First-principles data

Compound & System & Theory & Remark & Nuclear quadrupole coupling constant C_Q of ¹⁷O [MHz] \\
\hline
glassy InGaZnO4 & O atom (bonded to 2 Ga and 1 Zn; 3.42 Å from the defect) at an O vacancy holding one H (charge +1; as H on metal; the missing O was bonded to 1 Ga and 2 Zn; nearest metals Zn at 1.9 Å, Zn at 2.1 Å, Ga at 2.1 Å, Zn at 2.8 Å and In at 3.3 Å) & HSE06 on r²SCAN geometries & such values missed their lab check; a learned potential made the glass; includes a lasting rearrangement of the glass & 5.01 \\